Compound; Symmetry; System; Method; Remark; Result
GaN(0001) with a mixed termination of 75% Ga–NH2 and 25% Ga–NH3; -; etch step *Ga + *NH2 + HCl(g) → *Ga-Cl + NH3(g) (HCl turning NH2 into NH3), periodic surface cell, 1.05 nm² in area; HSE06-D3(BJ)//r2SCAN+rVV10; "not checked against measurements; a higher saddle may lie on the way; the polar slab has an unscreened field; the saddle covers only a later part of the step; the saddle covers only part of the step; the saddle may be that of another motion"; reverse reaction barrier with the products still adsorbed 1.10 eV
m-HfO2; -; nearest-neighbor Si_Hf–S_O pair, charge +1, spin 1/2, on the O site with 4 Hf at a mean 2.20 Å, about C1 symmetry, nucleus: S with 1 Si at 2.18 Å, 1 O at 2.35 Å and 3 Hf at 2.57 to 2.76 Å, part of the defect and with the most spin; PBEsol on HSE06 geometries; this charge is never the stable one; Voronoi atomic spin population ρ 0.447 electrons
Ru(0001) slab with H adatoms in threefold fcc sites at full monolayer coverage; -; Al atom (bonded to 3 N, and to Ru of the surface) of intact adsorbed Al(NMe2)3, adsorbed at a surface density of 0.99 × 10¹⁴ per cm²; RPBE ΔSCF on r2SCAN+rVV10 geometries; "not checked against measurements; a bond of the surface opens"; core-level Al 2p3/2 binding-energy shift (relative to Al bonded to 3 N in gaseous Al(NMe2)3, after adding the adsorbate-free surface's work function) -0.91 eV
aqueous cleavage of the Al-O bond of [Al(OH)3-OSi(OH)3]⁻ (a cluster model of a silicate of Al) by water; -; 3 extra explicit H2O, pure water, hydrolysis reaction; LC-ωPBE-D3(BJ)/SMD//B3LYP-D4; "this method missed its lab check; the metal has fewer neighbors than in many solids, so may react far more easily than its film; the metal may hold too few waters; ωB97M-V's barriers on metals are below measured ones; forms with a further bridge, which can be much lower, were left out"; "activation free energy at 25 °C (largest rise from the reactants or any earlier minimum) 57.7 kJ mol⁻¹; log10(k_Eyring/s⁻¹) per bond at 25 °C in pure water 2.7"
uncharged 180° domain wall in an SnS-type monolayer of Sn2SeTe (Sn and Se above, Sn and Te below); -; started on a row with a lower metal, two walls per 10 cells; LDA; "not checked against measurements; the walls overlap; the wall may be at a saddle, and functionals differ widely"; "DW energy EDW (negative if the striped state is preferred) 8.82 meV/Å; max. polar off-centering between DWs divided by the monodomain value 0.89"
Si0.5Ge0.5(100)(2×1)-H with all dimer atoms singly H-terminated; -; reaction Si-H* + Sn(NMe2)4 → Si-Sn(NMe2)3* + HNMe2 (ligand exchange on a hydrogen-ended surface), slab model with a 1.22 nm² lateral cell; r2SCAN+rVV10; one random arrangement of the alloy; d_Sn-Si (new bond, final state) 2.62 angstrom
ZrSiO4; I41/amd; La on Zr's site next to a vacancy of O, charge 0, spin 1/2, about Cs symmetry, nucleus: O with 1 Si at 1.61 Å, 1 Zr at 2.18 Å and 1 La at 2.31 Å, 5.7 Å from the atom with the most spin; PBEsol on HSE06 geometries; this charge is never the stable one; "¹⁷O Fermi contact term -6.69 MHz; axial component of the ¹⁷O hyperfine tensor, (A∥ − A_iso)/2 -0.83 MHz; ¹⁷O quadrupole coupling constant -2.58 MHz; Voronoi atomic spin population ρ 0.005 electrons"
gas-phase dissociative electron attachment e⁻ + TiCp(NH2)2 → TiCp(NH2)⁻ + NH2; -; -; CCSD(T)//ωB97X-D3(BJ); "not checked against measurements; a ground state's spin is unsure"; thermodynamic threshold (T = 0 K) 4.01 eV